Simulation summary

amorphous Al2O3 with 7.2 OH per nm², trimethylgallium adsorbed on a full inhibitor layer of aniline (bound by aniline + OH* → C6H6N* + H2O; 4.5 per nm²), less one molecule per cell,, 1.11 nm² cell by HSE06-D3(BJ)//r²SCAN+rVV10 (remark: not checked against measurements; one patch of a glass that a learned potential made; the slab has a lower form) → energy of molecular adsorption, with negative values meaning bound -0.91 eV
bare ruthenium(0001), MoO2Cl2 adsorbed on a full inhibitor layer of pyridine (bound by pyridine → pyridine*; 2.5 per nm²), simulation cell cross-section 1.57 nm² by optB88-vdW//r²SCAN+rVV10 (remark: not checked against measurements; the inhibitors move aside, over an unknown barrier) → energy of molecular adsorption, with negative values meaning bound -1.93 eV
β-Si3N4(0001) with 6.0 × 10¹⁴ cm⁻² OH and 6.0 × 10¹⁴ cm⁻² NH, tricarbonyl(1,3-cyclohexadiene)ruthenium adsorbed, simulation cell cross-section 1.50 nm² by rev-vdW-DF2//r²SCAN+rVV10 (remark: not checked against measurements; the slab has a lower form) → energy of molecular adsorption, with negative values meaning bound -0.53 eV
a-SiO2 with an OH site density of 4.1 sites/nm², Mo(C6H6)2 adsorbed on a full inhibitor layer of bis(dimethylamino)dimethylsilane (bound by SiMe2(NMe2)2 + H* → SiC4H12N* + C2H7N; 2.1 per nm²), less one molecule per cell,, simulation cell cross-section 1.45 nm² by HSE06-D3(BJ)//r²SCAN+rVV10 (remark: not checked against measurements; a structure isn't fully relaxed; one patch of a glass that a learned potential made; the reference layer relaxed to a lower form; the slab has a lower form) → energy of molecular adsorption, with negative values meaning bound -0.80 eV
Si(100)-(2×1):H with one H per dimer atom, bis(cyclopentadienyl)dimethylhafnium adsorbed, simulation cell cross-section 1.18 nm² by ωB97M-V//r²SCAN+rVV10 (remark: not checked against measurements) → energy of molecular adsorption, with negative values meaning bound -0.68 eV
clean TiN(100), H2O adsorbed on a full inhibitor layer of acetic acid (bound by AcOH → C2H3O2* + ½ H2; 5.6 per nm²), simulation cell cross-section 1.78 nm² by optB88-vdW//r²SCAN+rVV10 (remark: r2SCAN+rVV10 missed its lab check on layers' densities and losses) → energy of molecular adsorption, with negative values meaning bound -0.70 eV
amorphous HfO2 with 6.7 OH per nm², tetrakis(dimethylamido)hafnium adsorbed on a full inhibitor layer of trimethoxy(propyl)silane (bound by Si(nPr)(OMe)3 + H* → SiC5H13O2* + CH4O; 2.5 per nm²), less one molecule per cell,, 1.19 nm² cell by rev-vdW-DF2//r²SCAN+rVV10 (remark: not checked against measurements; one patch of a glass that a learned potential made) → energy of molecular adsorption, with negative values meaning bound -0.79 eV
bare tungsten(110), MoCl5 adsorbed on a full inhibitor layer of ethanethiol (bound by EtSH → C2H5S* + ½ H2; 6.1 per nm²), less one molecule per cell,, simulation cell cross-section 1.48 nm² by rev-vdW-DF2//r²SCAN+rVV10 (remark: not checked against measurements; the inhibitors move aside, over an unknown barrier) → energy of molecular adsorption, with negative values meaning bound -3.82 eV
bare TiSi2 (C54) (001), MoCl5 adsorbed on a full inhibitor layer of trimethoxy(propyl)silane (bound by Si(nPr)(OMe)3 → SiC5H13O2* + CH3O*; 1.3 per nm²), simulation cell cross-section 1.57 nm² by optB88-vdW//r²SCAN+rVV10 (remark: not checked against measurements; includes a rearrangement of the surface; the inhibitors move aside, over an unknown barrier; the slab has a lower form) → energy of molecular adsorption, with negative values meaning bound -5.04 eV
a-TiO2 with an OH site density of 4.1 sites/nm², bis(ethylcyclopentadienyl)ruthenium adsorbed on a full inhibitor layer of trimethoxy(propyl)silane (bound by Si(nPr)(OMe)3 + H* → SiC5H13O2* + CH4O; 2.0 per nm²), less one molecule per cell,, simulation cell cross-section 1.46 nm² by HSE06-D3(BJ)//r²SCAN+rVV10 (remark: not checked against measurements; one patch of a glass that a learned potential made) → energy of molecular adsorption, with negative values meaning bound -1.10 eV
bare copper(111), bis(ethylcyclopentadienyl)ruthenium adsorbed on a full inhibitor layer of hexafluoroacetylacetone (enol) (bound by Hhfac → C5HO2F6* + ½ H2; 2.7 per nm²), simulation cell cross-section 1.48 nm² by rev-vdW-DF2//r²SCAN+rVV10 (remark: not checked against measurements; the inhibitors move aside, over an unknown barrier) → energy of molecular adsorption, with negative values meaning bound -0.44 eV
model of the native oxide film on cobalt, wurtzite CoO(0001) with bridging OH at a surface density of 5.7 nm⁻², bis(ethylcyclopentadienyl)ruthenium adsorbed on a full inhibitor layer of acetic acid (bound by AcOH + OH* → C2H3O2* + H2O; 5.7 per nm²), simulation cell cross-section 1.40 nm² by rev-vdW-DF2//r²SCAN+rVV10 (remark: not checked against measurements; this method nearly closes the oxide's gap) → energy of molecular adsorption, with negative values meaning bound -0.55 eV
hydroxylated monoclinic ZrO2(-111), with 4.5 bridging OH per nm², bis(ethylcyclopentadienyl)ruthenium adsorbed on a full inhibitor layer of bis(dimethylamino)dimethylsilane (bound by SiMe2(NMe2)2 + H* → SiC4H12N* + C2H7N; 2.3 per nm²), less one molecule per cell,, 1.33 nm² cell by r²SCAN+rVV10 (remark: not checked against measurements) → energy of molecular adsorption, with negative values meaning bound -1.18 eV
bare Mo(110), H2 adsorbed on a full inhibitor layer of 1,3-dimethylimidazol-2-ylidene (bound by IMe → C5H7N2* + ½ H2; 2.6 per nm²), 1.54 nm² cell by optB88-vdW//r²SCAN+rVV10 (remark: r2SCAN+rVV10 missed its lab check on layers' densities and losses) → energy of molecular adsorption, with negative values meaning bound -0.11 eV